Calculated properties

SiO2-covered Si(001) (model #3), Si atom (bonded to 3 Si at 2.37 to 2.42 Å; 1.9 Å from the defect's centre; 3.9 Å into the Si from the interface) at a Si vacancy (charge +1; spin moment 1 μB; 4.8 Å into the Si from the interface) in a stack | r2SCAN ΔSCF on HSE06 geometries (remark: atoms' shifts narrowly missed their lab check; one small model of the interface; the mean of any spin-split line; the frozen core made Si's shifts 12% too large in test molecules) | Si 2p chemical shift relative to the same atom in the absence of the defect: 0.64 eV